First-principles data

Ni₂Ag₃F₇ (I4/mmm, no. 139) by r2SCAN+U -> distance to the next valence band of its spin 0.00 eV
MoVSr₂O₆ (P2/m, no. 10) by r2SCAN+U -> nearest neighbours (Mo–O) 1.90 Å, nearest neighbours (V–O) 1.96 Å, nearest neighbours (Sr–O) 2.71 Å
Y₅Sb₄S (I4/m, no. 87) by r2SCAN+rVV10 -> plasma frequency 3.17 eV, rms Fermi velocity 7.21 ×10⁵ m/s, resistivity times mean free path 35.6 ×10⁻¹⁶ Ω m², lowest plasma frequency 3.12 eV, highest plasma frequency 3.28 eV, resistivity times mean free path along best axis 33.2 ×10⁻¹⁶ Ω m²
Rb2KMnF6 (I4/m) by r2SCAN+U -> electron effective mass 12.00 electron masses
Be₁₃Ce (Fm3̄c, no. 226) by r²SCAN -> nearest neighbours (Be–Be) 2.15 Å, nearest neighbours (Ce–Be) 3.03 Å
YBa₂F₇ (C2/c, no. 15) by r2SCAN+SOC -> r2SCAN gap with the coupling 7.90 eV
Fe₄Y₃B₄C₃ (I4/mmm, no. 139) by r²SCAN -> magnetic moment 0.00 μB per atom
HgSrTl₂Br₆ (R3, no. 146) by r2SCAN+rVV10 -> formation energy -1.21 eV per atom
Pr3Tl5 (Cmcm) by r²SCAN -> states at Fermi level with spin-orbit coupling 0.52 per eV per atom
TaBa₂O₃N (Immm, no. 71) by r²SCAN -> calculated band gap 1.14 eV
Ti₃C₂S (P6₃/mmc, no. 194) by r²SCAN -> colour CIELAB (L*) 71, colour CIELAB (a*) 4, colour CIELAB (b*) 2, colour CIELAB (C*) 4
In2GaCrO6 (R3) by r2SCAN+U -> Curie Weiss temperature 3.8 K